[PBEsol on HSE06 geometries] β-Si3N4 (P63/m), Ge on Si's site next to interstitial H, charge 0, spin 1/2, about Cs symmetry, nucleus: N with 3 Si at 1.75 to 1.77 Å, 2.47 Å from the atom with the most spin (remark: this charge is never the stable one): ¹⁴N Fermi contact hyperfine constant = 5.92 MHz, nitrogen-14 anisotropic hyperfine parameter (A∥ − a)/2 = 4.32 MHz, e²Qq/h (¹⁴N) = -1.51 MHz, N↑ − N↓ in the atom's Voronoi cell = 0.084 electrons
[DD-PBE0 on HSE06 geometries] gallium mononitride, Hᵢ-V_Ga, charge 0, spin 1, about Cs symmetry, nucleus: N with 3 Ga at 1.93 to 1.94 Å, with the most spin, mean of 2 alike: ¹⁴N Fermi contact hyperfine constant = 15.7 MHz, nitrogen-14 anisotropic hyperfine parameter (A∥ − a)/2 = 18.2 MHz, e²Qq/h (¹⁴N) = 3.95 MHz, N↑ − N↓ in the atom's Voronoi cell = 0.792 electrons
[HSE06] sinoite (disilicon dinitride oxide), V_Si-V_N, charge +1, spin 1, about C1 symmetry, nucleus: N with 2 Si at 1.72 Å, with the most spin: ¹⁴N Fermi contact hyperfine constant = 12.4 MHz, nitrogen-14 anisotropic hyperfine parameter (A∥ − a)/2 = 19.7 MHz, e²Qq/h (¹⁴N) = 5.40 MHz, EFG asymmetry parameter η = 0.39, N↑ − N↓ in the atom's Voronoi cell = 0.860 electrons, spin-up minus spin-down s occupation in the atom's PAW sphere = 0.019 electrons
[PBEsol on HSE06 geometries] aluminium nitride, C_Al, charge +2, spin 1/2, about Cs symmetry, nucleus: N with 4 Al at 1.87 to 1.91 Å, 2.89 Å from the atom with the most spin, mean of 2 alike: ¹⁴N Fermi contact hyperfine constant = 2.34 MHz, nitrogen-14 anisotropic hyperfine parameter (A∥ − a)/2 = 3.02 MHz, e²Qq/h (¹⁴N) = 0.20 MHz, N↑ − N↓ in the atom's Voronoi cell = 0.056 electrons